Calculated properties

Calculations on antiperovskite Nd3InN (space group Pm-3m) with r²SCAN yield a K0 of 81 GPa. With r²SCAN+rVV10, we obtain for Al1 Cu2 In1 S1 Se3 (space group P1) a total magnetic moment per atom of 0.00 μB/atom. Calculations on Al7 O32 Pd1 Ru8 (space group P1̄) with r²SCAN yield a G of 111 GPa and an elastic modulus of 287 GPa. With r²SCAN, we obtain for In1 Pt2 Se3 (space group P3̄m1) a G of 27 GPa and an elastic modulus of 70 GPa. Calculations on the (101) surface plane of As1 Cu3 S2 Se2 (space group C2) with RPBE (remark: on (101), C next to Se, O to As) yield an activation barrier Ea for dissociating gaseous CO₂ on the surface, calculated with the RPBE functional of 2.586 eV and a RPBE transition-state energy for CO₂ dissociation of 2.59 eV. With r²SCAN, we obtain for Ag2 Hg1 S1 Sn1 Te3 (space group Cm) a theoretical density of 6.29 g/cm3, a formation energy ΔEcp relative to the most competing phases of 27 meV per atom and an atomization energy per atom of 2.59 eV atom⁻¹. With r²SCAN, we obtain for the (101̄1) surface plane of hexagonal TaSi₂ a WF of 4.66 eV. Measurements on TaSi2 (P6222) find a work function of 4.71 eV (298 K). With r²SCAN+U, we obtain for Cr1 O9 P3 (space group P6̄c2) an E_form of -2.41 eV atom⁻¹.